the Sn-decorated (21-31) twin boundary of hcp-Ru (substituted for Ru, areal solute concentration 1.07 atoms/nm²) was studied in DFT (r2SCAN), where its minimum Sn-Ru distance equals 2.59 Å, its Bader partial charge on the Sn solute equals 0.59 e and its extra boundary-normal displacement of the grains compared with the clean boundary (positive = expansion) equals 0.06 Å.